Simulation summary

reaction Ir(MeCp)(cod)* → Ir(MeCp)* + cod* on Ir(111) precovered with 1.2 (MeCp) per nm², 1.61 nm² cell, cod: 1,5-cyclooctadiene by RPBE//rev-vdW-DF2 (remark: a lower path, on which other bonds change too, may exist; DFT didn't follow the whole path; the reactant is unbound in this method, so this means little) => energy barrier for the surface reaction from the adsorbed initial state 2.94 eV
Mo((CH₃)₃CN)2Cl₂* → Mo((CH₃)₃CN)2Cl* + Cl* on Mo(110) with 11.4 O nm⁻² preadsorbed, 1.75 nm² cell by rev-vdW-DF2 (remark: this method missed its lab check on clean surfaces' barriers; the layer rearranges into a higher form than its reference, and a lower one may exist; it may split as it lands; the layer has a lower arrangement that the search missed; the barrier may be too high, as the path starts above the reactants' lowest state) => energy barrier for the surface reaction from the adsorbed initial state 0.85 eV